Task: estimate the HSE06 result for As-site S (S_{As}) in InGa3P2As2 (space group Amm2) (1/8 substitution).
Answer: calculated widest gap near the Fermi level 1.127 eV and calculated gap between filled and empty levels 0.000 eV

Task: estimate the HSE06 result for neutral interstitial O (O_{i}) in NiTeO4 (space group P-1) (36-atom host supercell).
Answer: calculated widest gap near the Fermi level 2.538 eV, calculated gap between filled and empty levels 2.538 eV, net spin moment of the cell 0.000 μB and largest spin moment on one atom 1.753 μB

Q: What does DD-RSH-CAM give for LiInPb2O6 (space group R3)?
A: The calculated widest gap near the Fermi level is 2.241 eV and the calculated gap between filled and empty levels is 2.241 eV.

Q: What does DD-RSH-CAM give for a neutral Rb vacancy in RbSnCl3 (space group R-3) (30-atom cell)?
A: The calculated widest gap near the Fermi level is 4.252 eV, the calculated gap between filled and empty levels is 1.053 eV, the net spin moment of the cell is 1 μB and the largest spin moment on one atom is 0.155 μB.

Task: estimate the WC result for a neutral Hf-on-Al antisite defect (Hf_{Al}) in HfAuAl intermetallic (space group F-43m) (48-atom host supercell).
Answer: calculated widest gap near the Fermi level 0.294 eV and calculated gap between filled and empty levels 0.000 eV

Q: What does HSE06 give for a sheet of In2Ga4Te3S3?
A: The calculated widest gap near the Fermi level is 2.189 eV and the calculated gap between filled and empty levels is 2.189 eV.

Q: What does rev-vdW-DF2 give for Ga2AlP2As (space group Pmm2)?
A: The calculated widest gap near the Fermi level is 1.291 eV and the calculated gap between filled and empty levels is 1.291 eV.

Q: What does HISS give for Te substituting for Ge in rutile GeO2 (space group P42/mnm) (1 in 16)?
A: The calculated widest gap near the Fermi level is 2.606 eV and the calculated gap between filled and empty levels is 2.606 eV.
In experiments on undoped GeO2 (rutile, P42/mnm), the optical gap is 5.35 eV (direct-allowed transition).

Task: estimate the LDA result for CdZn7SeTe7 (space group P1).
Answer: calculated widest gap near the Fermi level 0.699 eV and calculated gap between filled and empty levels 0.699 eV

Task: estimate the PBE0 result for Cs2K2HgAs2 (space group R-3m).
Answer: calculated widest gap near the Fermi level 1.904 eV and calculated gap between filled and empty levels 1.904 eV

Q: What does DD-RSH-CAM give for RbKAgP (rubidium potassium silver phosphide) (space group Amm2)?
A: The calculated widest gap near the Fermi level is 2.224 eV and the calculated gap between filled and empty levels is 2.224 eV.

Task: estimate the SOGGA result for Li-site Pb (Pb_{Li}) (next to 1 As, 3 Li and 2 Sb) in Cs2Li4AsSb (space group Pmm2) (1/16 substitution).
Answer: calculated widest gap near the Fermi level 0.827 eV and calculated gap between filled and empty levels 0.000 eV